Computed values

DFT (r2SCAN) predicts that LaPtAs in P63/mmc has a lattice constant a of 4.369 Å and a lattice constant c of 8.195 Å.